Simulation summary

[DFT-HSE06] In3Ga3P2Sb4 (#8), silicon incorporated on the indium sublattice (site 3 of 3), site fraction 1/9: average DOS within approximately ±0.4 eV of the Fermi level = 0.103 states/eV per atom
[DFT-PBEsol] MoCuAl4 (#123), chromium incorporated on the molybdenum sublattice, site fraction 1/4: average DOS within approximately ±0.4 eV of the Fermi level = 0.539 states/eV per atom, electron spin polarization in an energy window around EF = 6.33 %, maximum site-projected spin moment = 1.927 μB
[DFT-HSE06] stannite Cu2CdSnTe4, platinum incorporated on the cadmium sublattice, site fraction 1/4: energy of substitution = 1.52 eV
[DFT-PBEsol] KNaTeBr6 (#149): isotropic shear modulus μ (Hill approximation) = 3.23 GPa, isotropic Young's modulus in the Voigt–Reuss–Hill (VRH) scheme = 8.70 GPa, elastic stiffness c11 = 17.00 GPa, elastic stiffness c12 = 10.60 GPa, elastic stiffness c13 = 6.74 GPa
[DFT-r2SCAN] La2AsSe (#141): a = 6.148 angstrom, lattice parameter c = 12.32 angstrom
[DFT-r2SCAN] HfTi2Se (Cmcm), (010) surface, 14.6 Å film: average nearest-neighbor distance = 2.621 angstrom, slab thickness between the outermost nuclei = 13.44 angstrom, shortest interatomic distance d_min = 2.564 angstrom
[mBEEF] Cu15In4 (P4/mmm), Pb substituting for In (site 1 of 2), 25% Pb: average DOS within approximately ±0.4 eV of the Fermi level = 0.306 states/eV per atom
[DFT-r2SCAN] (100) AgAl3 surface (#59), 4.4-Å-thick slab: average nearest-neighbor distance = 2.742 angstrom, slab thickness between the outermost nuclei = 2.886 angstrom, shortest interatomic distance d_min = 2.710 angstrom
[DFT-HSE06] Cu2NiSiO5 (#12): calculated bandgap = 3.05 eV
[DFT-HSE06] Ag2HgSnS2Se2 (#1): atomic volume = 26.6 Å³/atom
[DFT (LDA)] Ti3PN (Cmcm), (110) surface, 9.1 Å film: average DOS within approximately ±0.2 eV of the Fermi level = 0.776 states/eV per atom
[DFT-HSE06] (001) FePdSb4 surface (#14), 12.8-Å-thick slab: work function = 4.24 eV